Computed values

NiPtFe2 in I-4m2 was studied in hybrid DFT (HSE06) (remark: doubtful: it includes the strain energy of another functional's geometry), where its formation energy equals -0.29 eV/atom.
Sn substituting for Si in Ba3SiI2 in Fddd (1 in 4) was studied in DFT (r2SCAN), where its theoretical largest gap near EF equals 0.382 eV and its theoretical energy gap between occupied and unoccupied states equals 0.382 eV.
Neutral H(i) in Zn3Cd3S2Se4 in Pm (24-atom supercell, referenced to the pure elements) was studied in PET-OMAD-S (machine-learned potential), where its formation energy E_f equals 1.32 eV.
Within DFT (LDA), the (110) surface of ScRu2Bi in Fm-3m (4.5 Å film) is found to have a DOS within ~0.2 eV of EF of 0.997 states/eV per atom.
the (110) RhMo surface in P4/mmm (film thickness 7.7 Å) was studied in r2SCAN+SOC, where its DOS within ~0.2 eV of EF equals 1.053 states/eV per atom.
Within PBEsol+DMFT, MnAu2Ag in I-4m2 is found to have a maximum PM-phase persistent d-shell moment of 3.935 μB and a maximum instantaneous local moment of a d shell of 4.007 μB.
Neutral V(Bi) in BiCu2Sc2 in P4/mbm (30-atom supercell, referenced to the pure elements) was studied in PET-OMat-S (machine-learned potential) (remark: doubtful: it relaxed to a cell whose proportions differ from the given one's by over 8%), where its formation energy E_f equals 1.82 eV.
A neutral H vacancy in NaCaIrH6 in F-43m (72-atom cell) was studied in DFT (r2SCAN), where its theoretical largest gap near EF equals 1.361 eV and its theoretical energy gap between occupied and unoccupied states equals 1.162 eV.
Within SOGGA, La(Y) (site 3 of 3) in Zn3Y2Mg in P-3m1 (1 out of 12) is found to have a DOS within ~0.4 eV of EF of 0.534 states/eV per atom.
Within DFT (r2SCAN), Al(Nb) in body-centered cubic columbium (1 out of 32) is found to have a ΔE_sub of -0.86 eV.
Within DFT (PBEsol), the (001) surface of Ti5CN4 in I4/mmm (10.6 Å film) is found to have a surface energy γ of 1.60 J/m^2.
Within hybrid DFT (HSE06), Ti2Mo5 in R-3m is found to have a DOS within ~0.4 eV of EF of 0.673 states/eV per atom.
the (110) Mg2GeSiN4 surface in Pmn2_1 (film thickness 8.4 Å) was studied in OFR2 (remark: doubtful: it includes the strain energy of another functional's geometry), where its surface energy γ equals 1.72 J/m^2.
Within BEEF-vdW, neutral Sb(In) (site 3 of 6) in In6P2As3Sb in P3m1 (36-site supercell) is found to have a DOS within ~0.4 eV of EF of 0.463 states/eV per atom.
Within DFT (PBEsol), the (100) surface of LiVF6 in C2/m (11.3 Å film) is found to have a surface energy γ of 0.08 J/m^2.
Within r2SCAN+rVV10, F(O) in CuRbCs4O2Se in P4/mmm (1 out of 8) (remark: doubtful) is found to have a total spin magnetic moment of the cell of 0.926 μB.
N substituting for S (site 2 of 2) in SeS in P212121 (1 in 16) was studied in TM (remark: doubtful: it includes the strain energy of another functional's geometry), where its ΔE_sub equals 2.38 eV.
NiRh3La2As4 in P-4m2 was studied in PET-OMat-S (machine-learned potential), where its elastic stiffness constant C44 equals 38.52 GPa and its Poisson's ratio νH in the Hill approximation equals 0.388.
Within MACE-MPA-0 (machine-learned potential), Co(Pt) (next to 3 Al and 6 Hf) in AlPtHf in P-62m (1 out of 9) is found to have a ΔE_sub of 1.53 eV.
Within optPBE-vdW, B(Si) in wurtz-stannite Cu2MgSiS4 (1 out of 4) is found to have a ΔE_sub of 1.16 eV.
Neutral V(Al) (next to 8 Al and 4 Cu) in Al6CuIr in P4/mmm (32-atom supercell, referenced to the pure elements) was studied in r2SCAN+rVV10, where its formation energy E_f equals 0.83 eV.
the (001) MoV surface in P4/nmm (film thickness 12.2 Å) was studied in hybrid DFT (HSE06), where its theoretical Eg equals 0.00 eV.
Within MS0, B(N) (next to 6 Mo) in CrMo2NbN4 in P3m1 (1 out of 16) is found to have a DOS within ~0.4 eV of EF of 0.488 states/eV per atom.
V2TiC2 in R-3m was studied in DFT (PBEsol), where its elastic stiffness constant C33 equals 469.6 GPa, its elastic stiffness constant C44 equals 113.6 GPa, its Poisson's ratio νH in the Hill approximation equals 0.253, its longitudinal wave velocity of the polycrystalline aggregate equals 8.757 km s⁻¹, its vt (polycrystal) equals 5.034 km s⁻¹ and its ΘD (elastic) equals 763.8 K.